Simulation summary

| formula | symmetry | functional | cell volume per atom [Å³ per atom] |
|---|---|---|---|
| Ca4MgZnO6 | C2/m | PBEsol+D3 | 11.9 |
| ordered Cd0.5Mg0.5S0.5Se0.5 | No. 115 | r2SCAN | 25.7 |
| HfIrSn | No. 216 | r2SCAN | 21.1 |
| In4AlAsSb4 | R3m | r2SCAN | 32.7 |